Crystal, Case, Functional, Remark, Result
bare Cu(111), "reaction [C8H17S]* + Ru(tmm)(CO)3 → [C8H17S]Ru(tmm)(CO)2* + CO (Ru(tmm)(CO)3 = tricarbonyl(trimethylenemethane)ruthenium) at a full inhibitor layer of 1-octanethiol (bound by OctSH → C8H17S* + ½ H2; 6.1 per nm²), less one molecule per cell,, 1.48 nm² cell, gas at 10 Pa", transition-state theory on rev-vdW-DF2//r²SCAN+rVV10, "not checked against measurements; a structure isn't fully relaxed; from a constrained structure, not a true saddle; other bonds change too; with estimated vibrations", Arrhenius activation energy for reaction from the adsorbed state (250 °C) 3.37 eV; log10(k/s⁻¹) from the adsorbed state at 250 °C -19.4; log10 of the reaction probability per impingement at T = 250 °C -33.3
"Si–O scission (cluster: Si(CH3)2F-OSiH3, model for: low-k OSG, etchant: aq. HF2⁻)", "3 further explicit waters, etchant at 1 mol/L, associative path", ωB97M-V/C-PCM//B3LYP-D4, this method missed its lab check, "Gibbs free energy of association of the separated reactants into the reactant complex at 25 °C 38.6 kJ mol⁻¹; G(TS1) − G(separated reactants) for Si–F formation at 25 °C 52.8 kJ mol⁻¹; Gibbs free energy of the intermediate (adduct) relative to the separated reactants at 25 °C 50.1 kJ mol⁻¹; Gibbs free energy of TS2 (Si–O bond cleavage with H transfer) relative to the separated reactants at 25 °C 66.3 kJ mol⁻¹; relative Gibbs energy of the post-reaction complex (25 °C, separated reactants as zero) 43.2 kJ mol⁻¹"
aqueous cleavage of the Si-H bond of SiH(SiH3)2-H (a cluster model of silicon) by two HF, "3 further explicit waters, etchant at 1 mol/L, its parts already together, associative path", LC-ωPBE-D3(BJ)/SMD//B3LYP-D4, "this method missed its lab check; in ωB97M-V/SMD it lies below a neighboring minimum, so is no barrier from that side", Gibbs free energy of TS2 (Si–H bond cleavage with H transfer) relative to the separated reactants at 25 °C 94.0 kJ mol⁻¹
amorphous phase of In-Ga-Zn-O with 1:4:1 cation stoichiometry, "Ga atom (bonded to 4 O; 2.00 Å from the defect) at an O vacancy (charge +2; the missing O was bonded to 3 Ga; nearest metals Ga at 2.0 Å, Ga at 2.1 Å, Ga at 2.2 Å, Ga at 2.9 Å and Ga at 3.5 Å)", HSE06 on r²SCAN geometries, such values missed their lab check; a learned potential made the glass; includes a lasting rearrangement of the glass, ⁷¹Ga quadrupole coupling constant (C_Q) 26.7 MHz
antiferrodistortive SrTiO3, "titanium–oxygen divacancy (V_Ti–V_O), charge -1, spin 1/2, on the O site with 4 Sr and 2 Ti at a mean 2.49 Å, about C1 symmetry, nucleus: Sr with 11 O at 2.49 to 2.92 Å, 2.49 Å from the atom with the most spin", HSE06 hybrid DFT, this charge is never the stable one; some of the distortion may be the host's own; the isotropic part lacks core polarization, isotropic ⁸⁷Sr hyperfine coupling constant 3.27 MHz; axial hyperfine constant b(⁸⁷Sr) (with A∥ = a + 2b) -0.28 MHz
InGaZnO4 (amorphous), "O atom (bonded to 2 In and 2 Ga at 1.82 to 2.61 Å), defect-free, quenched sample 7", LAK on r²SCAN geometries, such values missed their lab check; a learned potential made the glass, oxygen-17 quadrupolar coupling C_Q 3.11 MHz
gaseous GeH3(OtBu), name: (tert-butoxy)germane, ωB97M-V without VV10//ωB97X-D3(BJ), not checked against measurements, "α_iso (static, electronic) 12.8 Å3"
solid Zn3(C6H12NO)3(Me)3 (C6H12NO has SMILES CC([O-])=NC(C)(C)C), "molecular crystal, space group P-1, 2 formula units per primitive cell", rev-vdW-DF2, -, shortest intermolecular zinc–carbon contact distance 3.85 Å
gaseous SnCl2(OMe), name: dichloro(methoxo)tin, ωB97M-V//ωB97X-D3(BJ), -, Cl 3p weight in the hole orbital created by vertical ionization 28 %; Sn 5s weight in the hole orbital created by vertical ionization 28 %; Sn 5p weight in the hole orbital created by vertical ionization 22 %; O 2p weight in the hole orbital created by vertical ionization 15 %; portion of the vertically ionised orbital falling outside the shells occupied in the free atoms 4 %; r.m.s. radius of the orbital that loses an electron on vertical ionisation 2.1 Å
"fourth transition state in the aqueous cleavage of the Si-O bond of SiH-O at a corner of the cage Si4O6, whose other corners bear H (a cluster model of hydrogen silsesquioxane) by water (helped by H3PO4)", "3 further explicit waters, etchant at 1 mol/L, associative path; at this point: Si-O breaks and 3 H transfers", B3LYP-D4/C-PCM, -, silicon–oxygen separation along the bond to the leaving group 2.092 Å; absolute value of the imaginary frequency 654 cm⁻¹
gaseous GaMe(nBu), name: butyl(methyl)gallium, ωB97X-D3(BJ), -, shortest center-to-ligand Ga-C distance 1.996 Å; longest center-to-ligand Ga–C distance 2.002 Å; angle C-Ga-C 119 degrees
gaseous Al(CF3), name: (trifluoromethyl)aluminium, binary-encounter-Bethe (BEB) theory on Hartree-Fock orbitals with an ωB97M-V threshold, not checked against measurements, σ_max (total electron-impact ionization) 7.27 Å²; electron energy at the ionization cross section maximum 91 eV
the reaction SiHOH* → OH* + SiH* on W(110), -, optB88-vdW//rev-vdW-DF2, the same calculation in rev-vdW-DF2 missed its lab check, "E_TS − E_IS, with the adsorbed reactant as initial state 0.66 eV"
an isolated pair of neutral Ru and Sb atoms, "lowest electronic state found, spin-unrestricted", scalar-relativistic r²SCAN, -, ⟨S²⟩ at 0.35 Å 0.77; ⟨S²⟩ at 0.4 Å 3.78; ⟨S²⟩ at 0.45 Å 3.77; ⟨S²⟩ at 0.5 Å 8.76; ⟨S²⟩ at 0.6 Å 3.76; ⟨S²⟩ at 0.7 Å 0.76
single Pd adatom on suspended monolayer 1H (trigonal prismatic) MoS2 with one Mo site occupied by Re, -, RPBE on r²SCAN+rVV10 geometries, not checked against measurements, activation energy for penetration of the sheet from the site where it lands 5.06 eV
the gas-phase reaction [ZnMe(NEt2)]2 → 2 ZnMe(NEt2), -, CCSD(T)//PBE0-D3(BJ), not checked against measurements, dissociation enthalpy at 298 K 142.2 kJ mol⁻¹